At the Boltzmann transport with scattering in proportion to the density of states (r2SCAN's bands fitted to HSE06's, with spin-orbit coupling) level, Li4Ti4Ni5Ge5 (I-4) (temperature: 600, bands: hse06) shows a S (undoped, T = 600 K, τ⁻¹ ∝ DOS) of 130 μV/K.
At the Boltzmann transport with scattering in proportion to the density of states (r2SCAN's bands fitted to HSE06's, with spin-orbit coupling) level, intermetallic OsGa2 (I4/mmm) shows a S (undoped, T = 600 K, τ⁻¹ ∝ DOS) of 430 μV/K, an n-type Seebeck coefficient S (n = 10²⁰ cm⁻³, T = 600 K, scattering rate ∝ DOS) of -180 μV/K and a thermopower at p = 10²⁰ cm⁻³ and T = 600 K with a scattering rate proportional to the density of states of 80 μV/K.